Computed values

| Crystal | Space group | System | Method | Remark | Average electron effective mass [m_0] |
|---|---|---|---|---|---|
| SnSSe | P3m1 | sheet, 2 layers | LDA | - | 0.32 |
| ordered BaSe<sub>1.5</sub>S<sub>0.5</sub> | Pc | - | LDA | - | 0.19 |
| ordered GeS<sub>0.5</sub>Se<sub>0.5</sub> | P2<sub>1</sub>/m | - | mBJ | doubtful | 0.34 |
| AgLiH4N2 | Fdd2 | - | PBE | - | 0.87 |
| CaMg<sub>7</sub>O<sub>2</sub>F<sub>12</sub> | Pm | - | LDA | doubtful: the cell isn't fully relaxed | 0.47 |
| ordered Na<sub>0.75</sub>Li<sub>0.25</sub>H | Pm-3m | - | PBE | - | 0.64 |
| ordered YSc<sub>0.5</sub>AlIn<sub>0.5</sub>N<sub>3</sub> | C2/m | - | r²SCAN | - | 0.44 |
| PbCdSSe | P6<sub>3</sub>mc | - | GLLB-SC | - | 0.35 |
| ordered Sc<sub>0.6</sub>Al<sub>0.4</sub>N | Immm | - | LDA | doubtful | 0.34 |
| CaCO3 | Pnma | - | r²SCAN | - | 1.31 |
| PbS | - | sheet | PBE | - | 0.16 |
| Hf<sub>3</sub>SSe<sub>5</sub> | R3 | two-dimensional structure, 2 layers thick | optB88-vdW | - | 0.38 |
| InGa2Al2As4P | Cm | - | WC | - | 0.06 |
| ordered Hg<sub>0.25</sub>Mg<sub>0.75</sub>S<sub>0.5</sub>Te<sub>0.5</sub> | P1 | - | PBEsol | - | 0.15 |
| ordered AlAs<sub>0.5</sub>Sb<sub>0.5</sub> | P3m1 | - | PBEsol | doubtful: the gap is so narrow that the bands may be inverted | 0.10 |
| ordered MgIn<sub>1.5</sub>Al<sub>0.5</sub>O<sub>4</sub> | R-3m | - | PBEsol | - | 0.27 |
| ordered InSe<sub>0.125</sub>S<sub>0.875</sub> | Cm | - | PBEsol+D3 | - | 0.20 |
| In<sub>3</sub>SbS<sub>4</sub> | I-43m | - | AM05 | doubtful: the gap is so narrow that the bands may be inverted | 0.29 |
| ordered Hf<sub>0.5</sub>Zr<sub>0.5</sub>O<sub>2</sub> | C2/m | two-dimensional structure, 2 layers thick | rev-vdW-DF2 | doubtful | 1.36 |
| BN | Fmm2 | sheet, 3 layers | LDA | doubtful: this method may have relaxed the cell to another structure than the given one | 0.50 |
| barium tellurate | I4<sub>1</sub>/a | - | PBE | - | 0.51 |
| Sn2SSe3 | P21/m | sheet, 2 layers | r2SCAN+D3(BJ) | doubtful | 0.33 |
| CsPbCl<sub>2</sub>F | Cmmm | - | PBE | - | 0.33 |
| LaSiGeNbO8 | I-4m2 | - | r²SCAN | doubtful | 5.99 |
| MgCd<sub>2</sub>Zn<sub>3</sub>O<sub>6</sub> | Cm | - | PBE | - | 0.13 |
| Al5InP4As2 | Cm | - | PBEsol | doubtful | 0.34 |
| Bi3SbSe3Te3 | Cm | sheet, 1 layer | r2SCAN+D3(BJ) | - | 0.12 |
| SrPbHfTiO<sub>6</sub> | Pmmm | - | PBE | - | 0.78 |
| W<sub>2</sub>MoS<sub>5</sub>Se | Cm | two-dimensional structure, 2 layers thick | r2SCAN+D3(BJ) | - | 0.38 |
| ZrBr4 | P2/c | - | r2SCAN+D3(BJ) | doubtful | 3.14 |
| B<sub>6</sub>PN<sub>5</sub> | P31m | - | GFN1-xTB (tight binding) | - | 1.63 |
| ScGa<sub>2</sub>Al<sub>3</sub>N<sub>6</sub> | C2/m | - | PBE | - | 0.52 |